an In2Pt3(0001) slab (space group P6_3/mmc) (20.6 Å thick film) was studied in r2SCAN meta-GGA (remark: doubtful), where its density of states N(E) averaged over approximately EF ± 0.2 eV equals 0.294 states/eV per atom. a δ-HfN(001) slab (11.3 Å thick film) was studied in DFT (PBE), where its density of states N(E) averaged over approximately EF ± 0.2 eV equals 0.320 states/eV per atom. Within rVV10, a rock-salt ScC(001) slab (space group Fm-3m) (4.6 Å thick film) is found to have a density of states N(E) averaged over approximately EF ± 0.2 eV of 1.259 states/eV per atom. Within DFT (PBEsol), a Mn2LaSi2(101) slab (space group I4/mmm) (11.1 Å thick film) is found to have a density of states N(E) averaged over approximately EF ± 0.2 eV of 0.795 states/eV per atom, a spin polarisation near the Fermi level of -3.79 % and a largest local spin magnetic moment μ_spin of 2.632 Bohr magnetons. Within optB88-vdW, a Bi3Pt2Sb(0001) slab (space group R-3) (11.9 Å thick film) is found to have a density of states N(E) averaged over approximately EF ± 0.2 eV of 0.621 states/eV per atom. Within PW91, In2BAs3 (space group Imm2) is found to have a density of states N(E) averaged over approximately EF ± 0.2 eV of 0.019 states/eV per atom. Within WC, a B19 IrW(100) slab (8.9 Å thick film) is found to have a density of states N(E) averaged over approximately EF ± 0.2 eV of 0.798 states/eV per atom. an Al2Ni(001) slab (space group Immm) (8.0 Å thick film) was studied in DFT (PBE), where its density of states N(E) averaged over approximately EF ± 0.2 eV equals 0.558 states/eV per atom. Within DFT (PBE), an orthorhombic RhGe(100) slab (11.4 Å thick film) is found to have a density of states N(E) averaged over approximately EF ± 0.2 eV of 0.572 states/eV per atom. Within DFT-LDA, a TaTiSi2(010) slab (space group Immm) (9.1 Å thick film) is found to have a density of states N(E) averaged over approximately EF ± 0.2 eV of 0.650 states/eV per atom. a MoTa6(001) slab (space group C2/m) (14.5 Å thick film) was studied in DFT (PBE), where its density of states N(E) averaged over approximately EF ± 0.2 eV equals 1.063 states/eV per atom. Within DFT (PBE), a CuCo9(010) slab (space group Amm2) (18.8 Å thick film) is found to have a density of states N(E) averaged over approximately EF ± 0.2 eV of 0.871 states/eV per atom, a spin polarisation near the Fermi level of -65.21 % and a largest local spin magnetic moment μ_spin of 1.930 Bohr magnetons. Within r2SCAN meta-GGA, a NiPtSi2(100) slab (space group Pmn2_1) (14.0 Å thick film) is found to have a density of states N(E) averaged over approximately EF ± 0.2 eV of 0.329 states/eV per atom. Within DFT (PBE), a NbZrHfN3(010) slab (space group Imm2) (9.0 Å thick film) (remark: doubtful) is found to have a density of states N(E) averaged over approximately EF ± 0.2 eV of 0.401 states/eV per atom. A nanosheet of HfVS4 (space group P2/m) (layer count 2) was studied in PBE+D3(BJ), where its density of states N(E) averaged over approximately EF ± 0.2 eV equals 0.450 states/eV per atom, its spin polarisation near the Fermi level equals 91.79 % and its largest local spin magnetic moment μ_spin equals 1.021 Bohr magnetons. an epsilon-Ti2N(100) slab (12.4 Å thick film) was studied in DFT (PBE), where its density of states N(E) averaged over approximately EF ± 0.2 eV equals 0.891 states/eV per atom. Within DFT (PBEsol), the (110) surface of B19 TiAu (space group Pmma) (4.9 Å film) is found to have a density of states N(E) averaged over approximately EF ± 0.2 eV of 1.306 states/eV per atom, a spin polarisation near the Fermi level of 11.50 % and a largest local spin magnetic moment μ_spin of 0.674 Bohr magnetons. Within DFT (PBE), a bcc Fe(001) slab (7.1 Å thick film) is found to have a density of states N(E) averaged over approximately EF ± 0.2 eV of 1.083 states/eV per atom, a spin polarisation near the Fermi level of -42.97 % and a largest local spin magnetic moment μ_spin of 2.919 Bohr magnetons. Within rev-vdW-DF2, Hf2VS3Te3 (space group Cm) (remark: doubtful) is found to have a density of states N(E) averaged over approximately EF ± 0.2 eV of 0.681 states/eV per atom. an Ag3Zn(0001) slab (space group P6_3/mmc) (11.6 Å thick film) was studied in DFT (PBEsol) (remark: doubtful), where its density of states N(E) averaged over approximately EF ± 0.2 eV equals 0.363 states/eV per atom. Within DFT (PBEsol), a TaTiC2(11-20) slab (space group R-3m) (4.6 Å thick film) is found to have a density of states N(E) averaged over approximately EF ± 0.2 eV of 0.506 states/eV per atom. K2NiF4-type VSr2O4 was studied in DFT (PBE), where its density of states N(E) averaged over approximately EF ± 0.2 eV equals 0.318 states/eV per atom, its spin polarisation near the Fermi level equals 82.69 % and its largest local spin magnetic moment μ_spin equals 0.605 Bohr magnetons. A nanosheet of ZrHfSe2Te2 (space group Pm) (layer count 3) was studied in DFT-LDA, where its density of states N(E) averaged over approximately EF ± 0.2 eV equals 0.217 states/eV per atom. A nanosheet of Ti2Te2P (space group R-3m) (1 ML) was studied in PBE+D3(BJ), where its density of states N(E) averaged over approximately EF ± 0.2 eV equals 0.509 states/eV per atom. a SnCu3(0001) slab (space group P6_3/mmc) (6.4 Å thick film) was studied in DFT-LDA, where its density of states N(E) averaged over approximately EF ± 0.2 eV equals 0.402 states/eV per atom. Within DFT (PBEsol), a CuAl2(110) slab (space group Immm) (11.3 Å thick film) is found to have a density of states N(E) averaged over approximately EF ± 0.2 eV of 0.363 states/eV per atom. Within DFT (PBEsol), a NiZrSi2(100) slab (space group Pmn2_1) (7.7 Å thick film) is found to have a density of states N(E) averaged over approximately EF ± 0.2 eV of 0.355 states/eV per atom. a Ti2Hf2C3N(11-20) slab (space group R-3m) (6.3 Å thick film) was studied in DFT-LDA, where its density of states N(E) averaged over approximately EF ± 0.2 eV equals 0.403 states/eV per atom. A (110) film of CuInAl (about 9 Å thick) was studied in DFT (PBEsol) (remark: doubtful), where its density of states N(E) averaged over approximately EF ± 0.2 eV equals 0.502 states/eV per atom. A nanosheet of ZnCuAsBr (space group R3m) (layer count 4) was studied in r2SCAN meta-GGA, where its density of states N(E) averaged over approximately EF ± 0.2 eV equals 0.238 states/eV per atom. a CrB-type VB(001) slab (7.4 Å thick film) was studied in DFT-LDA, where its density of states N(E) averaged over approximately EF ± 0.2 eV equals 0.434 states/eV per atom. The (010) surface of MnP-type PdSi (space group Pnma) (13.8 Å film) was studied in DFT (PBE), where its density of states N(E) averaged over approximately EF ± 0.2 eV equals 0.343 states/eV per atom.